a free-standing (111) film of 3 cation layers cut from polar orthorhombic (Pca21) Hf0.5Zr0.5O2 (polar axis c, Hf and Zr in alternate planes, with 4 × (O replaced by 2 F) on each face per 45 Å² cell) was studied in LDA on r²SCAN+rVV10 geometries (remark: not checked against measurements; it may have no barrier to the lower form; only metastable), where its ΔE_vac (P+ surface minus P− surface) equals 0.18 eV.
an isolated slab with 4 metal-atom layers built from bulk ferroelectric Pca21 HfO2 in the (101) orientation (polar along c, added OH⁻/H⁺ ion pairs at 1 per 36 Å² cell, anion on the positive face and cation on the negative) was studied in PBEsol on r²SCAN+rVV10 geometries (remark: not checked against measurements; sensitive to the arrangement of H), where its ΔE_vac (P+ surface minus P− surface) equals -0.13 eV.
Within r²SCAN+rVV10, an isolated slab with 8 metal-atom layers built from bulk ferroelectric Pca21 ZrO2 in the (011) orientation (polar along c, added OH⁻/H⁺ ion pairs at 2 per 38 Å² cell, anion on the positive face and cation on the negative) (remark: not checked against measurements; sensitive to the arrangement of H) is found to have a ΔE_vac (P+ surface minus P− surface) of 0.56 eV.